Calculated properties

Within PBEsol ΔSCF on HSE06 geometries, a Si atom (bonded to 2 O at 1.57 to 1.61 Å, 1 H at 1.67 Å and 1 N at 1.68 Å; bonded to the added H; 1.5 Å into the amorphous SiO2 from the interface at the Si face (0001) of 4H-SiC) at an O vacancy with added H (charge +1; 0.8 Å into the amorphous SiO2 from the interface at the Si face (0001) of 4H-SiC) in a stack of SiO2/4H-SiC structure (polar faces) after nitridation (remark: atoms' shifts narrowly missed their lab check; one small model of the interface; a lower structure may be missing; the frozen core made Si's shifts 12% too large in test molecules; includes this model's interface dipole) is found to have a Si 2p core-level shift (CLS) referenced to the average binding energy inside the 4H-SiC with the defect absent of 2.48 eV, an initial-state contribution to the Si 2p core-level shift relative to the mean line position inside defect-free 4H-SiC of 1.86 eV and a core-hole relaxation contribution to the Si 2p chemical shift vs. the defect-free 4H-SiC interior average of 0.62 eV.
Within r2SCAN ΔSCF, Ga on Si's site next to interstitial C in 4H-SiC [P63mc] (4H polytype, charge -1, on the Si site with 4 C at 1.88 to 1.89 Å and the C site with 4 Si at 1.88 to 1.90 Å, atom: Si with 5 C at 1.86 to 1.94 Å, 1.9 Å from the defect) (remark: such values missed their lab check; the frozen core may make Si's shifts 10 to 20% too large) is found to have a Si 2p core-level shift relative to the same site in the perfect crystal of -0.65 eV, a Si 2p core-level binding energy shift relative to the average over Si sites in the perfect crystal of -0.63 eV, an initial-state contribution to the Si 2p core-level shift relative to the same site in the perfect crystal of -0.59 eV and a final-state contribution to the Si 2p core-level shift relative to the same site in the perfect crystal of -0.06 eV.